First-principles data

| Compound | Case | Theory | Remark | ΔE_v relative to wurtzite (anion alignment) [eV] | CBO with respect to the wurtzite phase (anion-aligned, positive if higher than in wurtzite) [eV] |
|---|---|---|---|---|---|
| strontium-doped ZnO, rocksalt phase, doping level 25% of cation sites | zero external stress, random alloy modelled by one Zn36Sr12O48 SQS | HSE06 on r2SCAN+rVV10 geometries | not checked against measurements | 0.13 | 0.25 |
| zb-GaN:Si with Si on 18.8% of cation sites and compensating cation vacancies on 6.25% | zero external stress, random alloy modelled by one Ga36Si9N48 SQS | HSE06 on r2SCAN+rVV10 geometries | not checked against measurements | 0.33 | -0.26 |